First-principles data

| Formula | Space group | Functional | Thermal expansion along c at 300 K by r2SCAN [10⁻⁶/K] |
|---|---|---|---|
| Hf2AsTe2 | R-3m | r²SCAN+rVV10, quasi-harmonic to first order | 10.0 |
| LN-type ZnSnO3 | - | r²SCAN, quasi-harmonic to first order | 8.7 |